CdSe in Fm-3m, (110) surface, 9.9 Å film | r2SCAN meta-GGA | surface energy: 0.64 J/m2
gallium aluminum oxide (GaAlO3) in R3c, (11-20)-oriented surface, 4.9 Å film | PBE+D3 (remark: doubtful: it includes the strain energy of another functional's geometry) | surface energy: 1.95 J/m2
thenardite (sodium sulphate), (010)-oriented surface, 12.2 Å film | DFT (PBEsol) | surface energy: 0.42 J/m2
Mg-Ag compound MgAg2 in Immm, (001)-oriented surface, 4.4 Å film | DFT (PBE) (remark: doubtful: it includes the strain energy of another functional's geometry) | surface energy: 0.91 J/m2
Co-Ni compound Co5Ni in P2/m, (001)-oriented surface, 12.0 Å film | MEAM (force field) | surface energy: 1.78 J/m2
CoSe in P63/mmc, (11-20) surface, 5.3 Å film | DFT (PBEsol) | surface energy: 0.69 J/m2
Pt2Mo-type VNi2, (010)-oriented surface, 8.9 Å film | DFT (PBEsol) (remark: doubtful: it includes the strain energy of another functional's geometry) | surface energy: 3.59 J/m2
yttrium indium nitride (YInN2) in P4/mmm, (110)-oriented surface, 11.9 Å film | DFT (PBEsol) | surface energy: 0.93 J/m2
tungsten mononitride (WN) in P63mc, (10-10)-oriented surface, 5.0 Å film | PET-OMAD-S (machine-learned potential) | surface energy: 1.26 J/m2
tantalum niobium nitride (TaNbN2) in P-6m2, (11-20)-oriented surface, 6.0 Å film | PET-OMAD-S (machine-learned potential) | surface energy: 2.53 J/m2
Ni-In-Bi compound Ni2InBi in Pmn21, (100)-oriented surface, 8.0 Å film | optB88-vdW | surface energy: 1.09 J/m2
orthorhombic calcium titanium oxide, (001)-oriented surface, 8.0 Å film | PET-MAD-S 1.6 (machine-learned potential) | surface energy: 1.26 J/m2
Ag-Ni-Sn compound Ag2NiSn in Pmn21, (100)-oriented surface, 6.8 Å film | SevenNet-l3i5 (machine-learned potential) | surface energy: 0.78 J/m2
In5P2Sb3 in Imm2, (100)-oriented surface, 4.4 Å film | PET-MAD-S 1.6 (machine-learned potential) | surface energy: 0.44 J/m2
L11 PtCu in R-3m, (10-10) surface, 5.5 Å film | DFT-LDA (remark: doubtful: it includes the strain energy of another functional's geometry) | surface energy: 2.65 J/m2
CaSrO4 in I422, (100) surface, 7.3 Å film | DFT (PBEsol) | surface energy: 1.01 J/m2